Q: What does r2SCAN meta-GGA give for B2 YRh?
A: The total magnetic moment per atom is 0.00 μB/atom.

Task: estimate the r2SCAN+rVV10 result for ScGe2SbTe6 (R3).
Answer: total magnetic moment per atom 0.00 μB/atom

Q: What does r2SCAN+rVV10 give for AgAuInAlTe$_4$ (I$\bar{4}$)?
A: The total magnetic moment per atom is 0.00 μB/atom.

Q: What does r2SCAN meta-GGA give for Zn$_2$GeO$_4$ (I$\bar{4}$2d)?
A: The total magnetic moment per atom is 0.00 μB/atom.

Task: estimate the r2SCAN meta-GGA result for TiNbRu2 (P4/mmm).
Answer: total magnetic moment per atom 0.00 μB/atom

Task: estimate the HSE06 hybrid DFT result for BaO (P6$_3$/mmc).
Answer: total magnetic moment per atom 0.00 μB/atom

Task: estimate the r2SCAN meta-GGA result for Li$_3$B$_4$C$_4$ (P2/m).
Answer: total magnetic moment per atom 0.00 μB/atom

Task: estimate the r2SCAN+U result for CuBe$_2$O$_2$F (R$\bar{3}$m).
Answer: total magnetic moment per atom 0.00 μB/atom

Q: What does r2SCAN meta-GGA give for LuTaC2 (R-3m)?
A: The total magnetic moment per atom is 0.00 μB/atom.

Q: What does r2SCAN meta-GGA give for KLaPt$_2$O$_6$ (Pmn2$_1$)?
A: The total magnetic moment per atom is 0.00 μB/atom.

Task: estimate the r2SCAN meta-GGA result for PdHfO$_4$ (Cmmm).
Answer: total magnetic moment per atom 0.00 μB/atom

Q: What does r2SCAN+U give for Cu$_3$PdO$_4$ (Cmmm) (remark: the magnetic order is undecided)?
A: The total magnetic moment per atom is 0.00 μB/atom.